| compound | symmetry | functional | E_f [eV atom⁻¹] |
|---|---|---|---|
| Nb6WSi | Pm-3 | GGA-PBEsol | -0.22 |